crystal & case & theory & remark & transition-state energy relative to the gas-phase reactant [eV] \\
\hline
CH3CH2I* → CH2CH2I* + H* on Ru(0001) already carrying 5.9 × 10¹⁴ Cl adatoms/cm² & periodic surface cell of 1.02 square nanometres & rev-vdW-DF2 & this method missed its lab check on clean surfaces' barriers; the barrier may be too high, as the path starts above the reactants' lowest state; any barrier to entering the layer is left out & -0.05 \\